DFT results

[DFT-PBEsol] chalcopyrite lithium selenoindate [I-42d]: lowest optical-branch frequency at the BZ center (negative for an imaginary mode) = 57.97 cm-1, relative permittivity εr (electronic contribution, averaged over directions) = 6.066, isotropically averaged refractive index n(λ → ∞) = 2.463, Δn (ne − no) = 0.083; vs experimental value: LiInSe2 (Pna21): refractive index 2.339 (single crystal, at 1000 nm, middle principal value, as-grown crystal, n_Y)
[DFT-PBEsol] MoRuIrO6 [P3m1]: lowest optical-branch frequency at the BZ center (negative for an imaginary mode) = 148.0 cm-1
[DFT (r2SCAN)] monoclinic IrCu2 [C2/m]: lowest optical-branch frequency at the BZ center (negative for an imaginary mode) = 84.93 cm-1
[hybrid DFT (HSE06)] tetragonal ScLa2Y [P4/mmm]: lowest optical-branch frequency at the BZ center (negative for an imaginary mode) = -34.29 cm-1
[r2SCAN+D3(BJ)] orthorhombic YTeBr [Pmmn], +2% biaxial strain in the (001) plane, other dimensions held: lowest optical-branch frequency at the BZ center (negative for an imaginary mode) = 50.31 cm-1
[DFT (r2SCAN)] rhombohedral In3Al2AsSb4 [R3m], at 1 GPa: lowest optical-branch frequency at the BZ center (negative for an imaginary mode) = 28.46 cm-1
[hybrid DFT (HSE06)] tetragonal MnBeZn2O4 [I-42m], -2.4% uniaxial strain along [110]: lowest optical-branch frequency at the BZ center (negative for an imaginary mode) = 149.4 cm-1
[DFT-PBEsol] cubic LiScC [F-43m]: lowest optical-branch frequency at the BZ center (negative for an imaginary mode) = 461.2 cm-1, mean phonon thermal conductivity κph at a temperature of 300 K = 46.66 W/m-K, lattice thermal conductivity (κxx + κyy + κzz)/3 at 300 K with one isotope per element = 47.63 W/m-K, Δn (ne − no) = 0.000
[DFT (r2SCAN)] cubic InRhPdZn [F-43m]: lowest optical-branch frequency at the BZ center (negative for an imaginary mode) = 137.5 cm-1
[HSE12s] tetragonal Zr2CuSn [P4/mmm], on the lattice of Ti2CuSn: lowest optical-branch frequency at the BZ center (negative for an imaginary mode) = 142.6 cm-1
[SevenNet-l3i5 (machine-learned potential)] orthorhombic Ge4Se2STe [Cmmm]: lowest optical-branch frequency at the BZ center (negative for an imaginary mode) = -99.93 cm-1
[DFT-PBEsol] monoclinic AgGa2S3I [Cm]: lowest optical-branch frequency at the BZ center (negative for an imaginary mode) = 26.29 cm-1